First-principles data

compound, space group, experimental value, theory, result
PbTe, "P63/mmc, No. 194", "PbTe (Fm-3m): Young's modulus = 54.1 GPa (300 K, from measured sound speeds, ultrasonic pulse-echo); PbTe (cubic, Fm-3m): shear modulus = 22 GPa (293 K, polycrystal average from single-crystal data)", GGA-PBEsol, G_H 20.62 GPa; Young's modulus E in the Hill approximation 53.32 GPa; elastic stiffness c11 55.04 GPa; elastic stiffness c12 30.26 GPa; elastic stiffness c13 36.80 GPa; elastic stiffness c33 76.66 GPa
CaMg2P2O8, P-3, -, PET-MAD-S 1.6 (machine-learned potential), G_H 31.93 GPa; Young's modulus E in the Hill approximation 85.38 GPa; elastic stiffness c11 139.3 GPa; elastic stiffness c12 59.52 GPa; elastic stiffness c13 64.94 GPa; elastic stiffness c33 128.2 GPa
YScIn2N4, "P4/mmm, No. 123", -, PET-OMat-S (machine-learned potential), G_H 102.5 GPa; Young's modulus E in the Hill approximation 252.5 GPa; elastic stiffness c11 283.0 GPa; elastic stiffness c12 93.09 GPa; elastic stiffness c13 100.4 GPa; elastic stiffness c33 258.8 GPa
CdHg2ZnSTe3, "Amm2, No. 38", -, GGA-PBEsol, G_H 14.87 GPa; Young's modulus E in the Hill approximation 40.18 GPa; highest Γ-point phonon frequency of the simulation cell 222.9 cm⁻¹; formation energy referenced to the Amm2 phases of Cd3ZnSTe3 and Hg3ZnSTe3 8.697 meV atom⁻¹; ν (Hill average) 0.351; isotropic aggregate V_P 3.084 km/s
Pt4AgTiCu4, Pmmm, -, MACE-MPA-0 (machine-learned potential), G_H 60.96 GPa; Young's modulus E in the Hill approximation 162.3 GPa; highest Γ-point phonon frequency of the simulation cell 232.4 cm⁻¹; formation energy referenced to the Pmmm phases of Pt4AgCu5 and Pt4AgTi5 -118.4 meV atom⁻¹; ν (Hill average) 0.331; isotropic aggregate V_P 4.197 km/s
Sc2C, R-3m, -, PET-OMAD-S (machine-learned potential), G_H 30.00 GPa; Young's modulus E in the Hill approximation 78.49 GPa; elastic stiffness c11 164.1 GPa; elastic stiffness c12 47.90 GPa; elastic stiffness c13 26.25 GPa; elastic stiffness c33 105.4 GPa
Cu2HgI4, "P-42m, No. 111", -, PET-OMAD-S (machine-learned potential), G_H 9.20 GPa; Young's modulus E in the Hill approximation 24.18 GPa; elastic stiffness c11 29.71 GPa; elastic stiffness c12 19.98 GPa; elastic stiffness c13 17.29 GPa; elastic stiffness c33 27.42 GPa
Gd3CuAg2O6, "C2/m, No. 12", -, HSE06 hybrid DFT, G_H 32.13 GPa; Young's modulus E in the Hill approximation 87.96 GPa; highest Γ-point phonon frequency of the simulation cell 618.0 cm⁻¹; maximum local spin moment 6.930 μ_B; formation energy referenced to the R-3m phases of GdCuO2 and GdAgO2 11.73 meV atom⁻¹; ν (Hill average) 0.369